Computed values

At the optB88-vdW level, B3 AlSb (+2.25% [110]/[001] shear strain) shows a theoretical band gap of 1.09 eV. Experimentally, unstrained AlSb (F-43m) has a band gap of 1.63 eV (300 K, bulk).
According to DD-RSH-CAM, Ga2MgGeN4 (No. 121) has a theoretical band gap of 3.88 eV.
At the HSE12s level, ZnInScMg (No. 47) shows a volume of 20.4 Å^3/atom.
At the r2SCAN meta-GGA level, Al5In2As4Sb3 (No. 160) shows a cell length a of 4.245 Å, a c lattice constant of 73.02 Å, a ρ_calc of 4.502 g cm⁻³ and a ⟨dNN⟩ of 2.536 Å.